Simulation summary

| compound | symmetry | case | functional | remark | result |
|---|---|---|---|---|---|
| Y at the Σ13 (320) symmetric tilt grain boundary about [001] in fcc Cu | - | one solute atom per 0.69 nm² | RPBE | only its sign in r2SCAN was checked against measurements | Rice-Wang ΔW$_{sep}$ per solute, most favorable free-surface site on either side of the fracture (< 0 embrittling) 0.04 eV |
| CFO(ads) on O-precovered Ru(0001) with an O areal density of 9.8 × 10^14 cm⁻² | - | 1.02 nm² cell | r2SCAN+rVV10//rev-vdW-DF2 | the same calculation in rev-vdW-DF2 missed its lab check on clean surfaces | energy of formation from H$_2$O(g), CH$_4$(g), HF(g) and H$_2$(g) 2.00 eV |
| the aqueous conversion of [Ce(C3H6NO2)(H2O)7]²⁺ (capped square antiprismatic, doublet, ligand bound by 1 amine N and 1 carboxyl O) to [Ce(C3H6NO2)(H2O)7]²⁺ (dodecahedral, doublet, ligand bound by 1 carboxyl O) | - | ligand, in any protonation state: L-alaninate | r2SCAN-D4/SMD//B3LYP-D4 with no outer waters | not checked against measurements; Ce's f orbital was held fixed, which can move it by several kJ/mol | standard Gibbs energy difference (products − reactants) at 25 °C 5.3 kJ mol⁻¹ |
| AlN(0001), with three F for every four top Al atoms | - | Ga atom (bonded to 3 C, and to F of the surface) of intact adsorbed GaMe3, coverage 1.00 per nm² | r2SCAN+rVV10 | the slab has an unscreened polarization field; at best metastable, as a reacted form is lower; a bond of the surface opens | min. Ga-C bond distance 1.92 Å; length of the longest gallium–carbon bond 2.10 Å; gallium–fluorine bond distance to the surface 1.97 Å; height h above the top non-H atom of the adsorbate-free slab 1.0 Å |
| surface reaction HCl(a) → Cl(a) + H(a) over Si-terminated CoSi$_2$(111) precovered by Cl at 9.9 per nm² | - | 1.12 nm² cell | optB88-vdW//rev-vdW-DF2 | the same calculation in rev-vdW-DF2 missed its lab check on clean surfaces' barriers; the layer has a lower arrangement that the search missed; the surface itself rearranges; counts from the reactant's rearranged layer; may include a further rebuilding of the surface | apparent activation energy relative to the gas-phase reactant 0.89 eV; ΔE$_{TS}$ relative to the clean surface (gas-phase reference for both) 0.87 eV |
| antipolar orthorhombic (Pbca) HfO$_2$ doped with 12.5 cat.% Sc, charge-compensated by oxygen vacancies on 3.12% of the O sites | - | clamped to the polar phase's (111) plane at +2% biaxial strain, in its own lowest orientation, one quasi-random Hf28Sc4O62 cell | PBEsol | not checked against measurements | shortest pseudocubic lattice parameter 5.070 Å; intermediate edge length of the pseudocubic cell 5.080 Å; length of the longest pseudocubic cell edge 5.245 Å |
| In-Ga-Zn oxide (amorphous, 10:1:1 metal atomic ratio) | - | O atom (bonded to 3 In; 3.02 Å from the defect) at an O vacancy holding one H (charge -1; as H on metal; the missing O was bonded to 3 In and 1 Ga; nearest metals In at 1.8 Å, Ga at 1.9 Å, In at 2.4 Å, In at 2.8 Å and In at 3.4 Å) | HSE06 on r2SCAN geometries | such values missed their lab check; a learned potential made the glass; it may ionize in a larger cell; metals trap two of the electrons, and in HSE06 such forms are almost never as stable as charge +1 | oxygen-17 quadrupolar coupling C_Q 6.14 MHz |
| F-covered monoclinic HfO$_2$(-111), 18.3 F atoms/nm² | - | reaction Hf(NMe3)* + 4 F* → Hf vacancy + HfF4(NMe3)(g) at a top Hf atom (originally bonded to 6 F; already out on the surface, 6.3 Å from its lattice site), in a rebuilt form of the surface, 1.31 nm² cell | r2SCAN+rVV10 | not checked against measurements; the surface has many rebuilt forms, and lower ones may exist; the surface is metastable, as it has a lower form | ΔE$_{des}$ of the etch product 3.28 eV |
| Mg-Si co-doped h-BN-like AlN (16.7% Mg, 16.7% Si of cation sites), constrained to be planar | - | clamped to the wurtzite phase's (0001) plane at -2% biaxial strain, one quasi-random Al32Mg8Si8N48 cell | HSE06 on r2SCAN+rVV10 geometries | not checked against measurements | relative energy with respect to the wurtzite film 574.4 meV per formula unit |
| amorphous indium zinc oxide (In:Zn = 1:2 in atomic ratio) with interstitial oxygen | - | at a site where it rests at charge 0 as a peroxide ion, with O bonded to Zn at 1.97 Å, Zn at 2.08 Å, and O bonded to In at 2.13 Å, In at 2.23 Å, Zn at 2.42 Å | DD-PBE0 | a learned potential made the glass; not checked against measurements, and a related check on crystals missed; a single hole may be bound too weakly; one site in one model; includes a lasting rearrangement of the glass | (-2/-1) double acceptor level below the conduction band 1.23 eV; (-2/-1) double acceptor level above the valence band 1.50 eV |
| zinc-blende SiC | - | Cu$_{Si}$ defect, 3C polytype, charge +1, spin 1, about C3v symmetry, nucleus: Si with 4 C at 1.87 to 1.90 Å, 3.13 Å from the atom with the most spin, mean of 3 alike | r2SCAN on HSE06 geometries | the isotropic part lacks core polarization | ²⁹Si isotropic hf coupling (A$_{xx}$ + A$_{yy}$ + A$_{zz}$)/3 -2.03 MHz; b(²⁹Si) (A∥ = a + 2b) -0.53 MHz |
| adsorbate-free Mo (110) facet | - | C atom (bonded to H and 2 C, and to Mo of the surface; C-C 1.44 to 1.47 Å, C-surface Mo 2.17 Å; one of 3 alike) of intact adsorbed NiCp2, coverage 0.89 per nm² | r2SCAN+rVV10 | partly dissociated, with a bond stretched by over 18%; at best metastable, as a reacted form is lower | d_C-H 1.08 Å; height h above the top non-H atom of the adsorbate-free slab 2.2 Å |
| CH$_2$N(CH$_2$)CH$_2$CH$_2$N(ads) on Ni$_2$Al$_3$(10-11) with Al termination | - | - | RPBE//rev-vdW-DF2 | the same calculation in rev-vdW-DF2 missed its lab check | formation energy taking CH$_4$(g), NH$_3$(g) and H$_2$(g) as reference states 4.11 eV |
| a layer of atomic O on the Si-terminated ZrSi2(021) surface | - | axes c < a < b, 9.8 O atoms/nm² | RPBE on rescaled rev-vdW-DF2 geometries | the same calculation in rev-vdW-DF2 missed its lab check on pure metals | mean adsorption energy per adsorbed O atom with respect to gaseous H$_2$O minus H$_2$, negative = exothermic -0.93 eV |
| amorphous In-Ga oxide (In:Ga = 2:1) | - | O atom (of a hydroxyl; neighbours In at 2.22 Å (which has 6 O), In at 2.24 Å (5 O), In at 2.41 Å (4 O); H at 0.989 Å; 0.99 Å from the defect) at interstitial H (charge -1; as a hydroxyl; nearest metals Ga at 2.4 Å, In at 2.5 Å, In at 2.6 Å, In at 2.6 Å and In at 2.9 Å) | LAK ΔSCF on r2SCAN geometries | a learned potential made the glass; it may ionize in a larger cell; metals trap two of the electrons, and in HSE06 such forms are almost never as stable as charge +1; without the cell's charged background, about 0.2 eV higher per unit of positive charge | ΔBE(O 1s) relative to the O mean in the defect-free film 1.17 eV |
| zinc-blende GaAs | F-43m | As on Ga's site next to Be on Ga's site, charge 0, Cs symmetry, local vibrational mode: the highest of 3 | HSE06 at r2SCAN's lattice | - | harmonic wavenumber for a supercell of 64 lattice sites with single-k-point sampling 500 cm-1 |